| formula | symmetry | theory | mean atomic volume [Å³ per atom] |
|---|---|---|---|
| ordered In0.75Ga0.25Sb | Cm, no. 8 | PBEsol | 33.1 |
| Al8Se7S | P3m1 | LDA | 23.6 |